First-principles data

When Y_Ge in α-quartz GeO2 in P3_121, #152 (in its lowest form at each charge) is calculated with HSE (remark: not checked against measurements), the hydrostatic strain-induced shift in formation energy for charge state q = -1 at ΔV/V = -1.5%, with EF at the valence band maximum is 91 meV, the hydrostatic strain-induced shift in formation energy for charge state q = -1 at ΔV/V = +1.5%, with EF at the valence band maximum is -96 meV, the formation energy at -2% (001) biaxial strain relative to the unstrained crystal, charge state -1, Fermi level at the valence band maximum is 156 meV, the formation energy at +2% (001) biaxial strain relative to the unstrained crystal, charge state -1, Fermi level at the valence band maximum is -217 meV, the formation enthalpy change of the defect in charge state -1 with uniaxial loading along [100] to -1% strain, preferred orientation, Fermi energy at the valence-band edge is -10 meV and the formation enthalpy change of the defect in charge state -1 with uniaxial loading along [100] to +1% strain, preferred orientation, Fermi energy at the valence-band edge is -66 meV.

When P_Ga in GaAs (in its lowest form at each charge) is calculated with HSE, the hydrostatic strain-induced shift in formation energy for charge state q = +1 at ΔV/V = -1.5%, with EF at the valence band maximum is 17 meV, the hydrostatic strain-induced shift in formation energy for charge state q = +1 at ΔV/V = +1.5%, with EF at the valence band maximum is -17 meV, the E_f(ε) − E_f(0) for charge state q = +1 with EF at the VBM, biaxial strain ε = -2% in the (001) plane, most favorable orientation is 93 meV, the E_f(ε) − E_f(0) for charge state q = +1 with EF at the VBM, biaxial strain ε = +2% in the (001) plane, most favorable orientation is 100 meV, the formation enthalpy change of the defect in charge state +1 with uniaxial loading along [110] to -1% strain, preferred orientation, Fermi energy at the valence-band edge is 56 meV and the formation enthalpy change of the defect in charge state +1 with uniaxial loading along [110] to +1% strain, preferred orientation, Fermi energy at the valence-band edge is 15 meV.